TiV2MoSi2 in No. 6 by r²SCAN → average volume per atom 13.9 A^3/atom